| crystal | space group | theory | result | expt. |
|---|---|---|---|---|
| Zr4TiSnO12 | P21 | r²SCAN | ρ_calc 5.74 g/cm^3; energy relative to competing phases 51 meV/atom; cohesive energy 6.91 eV per atom | - |
| ZnAl2SnN4 | I-4 | r²SCAN | ρ_calc 5.17 g/cm^3; energy relative to competing phases 14 meV/atom; cohesive energy 4.73 eV per atom | - |
| GaAlO3 | Pna21 | r²SCAN | ρ_calc 5.05 g/cm^3; energy relative to competing phases 11 meV/atom; cohesive energy 5.68 eV per atom | - |
| Y2CS | R-3m | r²SCAN | ρ_calc 4.83 g/cm^3; energy relative to competing phases -44 meV/atom; cohesive energy 6.24 eV per atom | - |
| BeSiB2O6 | Fdd2 | r²SCAN | ρ_calc 3.17 g/cm^3; energy relative to competing phases 164 meV/atom; cohesive energy 6.43 eV per atom | - |
| Be2AuAlO4 | P-3m1 | r²SCAN | ρ_calc 7.10 g/cm^3; energy relative to competing phases 29 meV/atom; cohesive energy 5.76 eV per atom | - |
| Ag2Cr3Hf4Si3O24 | Pnc2 | r²SCAN | ρ_calc 4.68 g/cm^3; energy relative to competing phases 56 meV/atom; cohesive energy 6.03 eV per atom | - |
| Na3Li8Er3O10 | C2/c | r²SCAN | ρ_calc 5.18 g/cm^3; energy relative to competing phases 14 meV/atom | - |
| CdZn2InO4 | I-42m | r²SCAN | ρ_calc 6.23 g/cm^3; energy relative to competing phases 154 meV/atom; cohesive energy 3.61 eV per atom; total density of states (TDOS) at E_F 0.12 per eV per atom | - |
| epsilon-tetramanganese nitride | - | r²SCAN | ρ_calc 6.19 g/cm^3; energy relative to competing phases -17 meV/atom; cohesive energy 3.85 eV per atom; total density of states (TDOS) at E_F 0.44 per eV per atom | density = 6.789 g/cm³ (X-ray density) |
| MnSnGeO6 | P-31c | r²SCAN+U | ρ_calc 6.25 g/cm^3; energy relative to competing phases 15 meV/atom | - |
| PbBiTe2 | R-3m | r²SCAN+rVV10 | ρ_calc 8.38 g/cm^3; energy relative to competing phases 134 meV/atom; cohesive energy 2.89 eV per atom; total density of states (TDOS) at E_F 0.56 per eV per atom | - |
| PtAlGe | F-43m | r²SCAN | ρ_calc 9.40 g/cm^3; cohesive energy 5.07 eV per atom; total density of states (TDOS) at E_F 0.342 per eV per atom | - |
| mercuric telluride | P-3m1 | r²SCAN+rVV10 | ρ_calc 8.05 g/cm^3; energy relative to competing phases 97 meV/atom; cohesive energy 1.69 eV per atom; total density of states (TDOS) at E_F 0.03 per eV per atom | HgTe (F-43m): cohesive energy = 295 kJ/mol (heats of formation); HgTe (cubic, F-43m): density = 8.09 g/cm³ |
| NaReN2 | P63/mmc | r²SCAN | ρ_calc 9.44 g/cm^3; energy relative to competing phases -169 meV/atom; cohesive energy 5.04 eV per atom | - |
| BaTa3S7 | P-6 | PBEsol | ρ_calc 6.36 g/cm^3; energy relative to competing phases 108 meV/atom; total density of states (TDOS) at E_F 0.53 per eV per atom | - |